GGA-PBE run on α-Ge (111), 9.9 Å film, hydrogen-capped finished: electron affinity χ = 3.71 eV
r²SCAN run on TiWO4 (100) [Pmn21, #31], 5.7 Å film finished: electron affinity χ = 3.84 eV
DFT-LDA run on SnTiS4 (110) [Imma, #74], 5.0 Å film finished: electron affinity χ = 5.54 eV
GGA-PBEsol run on AlInSe3 (11-20) [R3c, #161], 13.3 Å film finished: electron affinity χ = 5.07 eV